HSE06 hybrid DFT gives a neutral Zn vacancy (site 1 of 6) in MgZn₆O₇ (R3m) (supercell size: 42 atoms) a calculated widest DOS gap near the Fermi level EF of 1.681 eV, a total spin moment ms of the cell of 2 μB and a maximum atom-resolved spin moment of 0.586 μB.
GGA-PBEsol gives a neutral F vacancy (site 1 of 9) in beta-Li₃VF₆ (relative to the pure elements, supercell of 60 atoms) an energy of formation of 5.02 eV.
PET-MAD-S 1.6 (machine-learned potential) gives a Nb dopant on a Ta site (4-fold site) in Ta₅B₂Ge (Fmmm) (on 1 of 20 sublattice sites) a substitution energy E_sub of 0.00 eV.
sX-LDA predicts that the (100) surface of RaCd2P2 (I4/mmm) (8.5 Å film) has an ionization energy of 3.87 eV.
r2SCAN meta-GGA gives neutral antisite Sb on the Ag sublattice in RbK₃Ag₂Sb₂ (Pm) (supercell size: 32 atoms) (remark: doubtful) a calculated widest DOS gap near the Fermi level EF of 0.485 eV.
GGA-PBEsol gives the (001) surface plane of CaMgIn (Pnma) (8.7 Å thick film) a work function φ of 3.20 eV.
optB88-vdW gives ZrTiI₅Br (Cm) a formation energy from the elements of -1.48 eV atom⁻¹.
HSE06 hybrid DFT gives CoPdNi₄ (C2/m) a calculated VBM–CBM gap of 0.00 eV.
DFT-LDA gives Au₂O₃ (Fdd2) a calculated VBM–CBM gap of 0.80 eV.
r2SCAN meta-GGA predicts that Hf3Zr3CN3 (Cm) has an a-axis lattice constant of 5.635 Å, a unit-cell edge length b of 3.253 Å and a lattice constant c of 15.85 Å.
r2SCAN meta-GGA predicts that ScAg₃AsPO₈ (Cm) has a formation energy from the elements of -1.79 eV atom⁻¹.
r2SCAN meta-GGA gives ScIr₂Co (C2/m) an aggregate compressional wave velocity VP of 4.673 km s⁻¹, a polycrystalline shear wave velocity of 2.399 km s⁻¹ and a Debye temperature (elastic) of 327.2 K.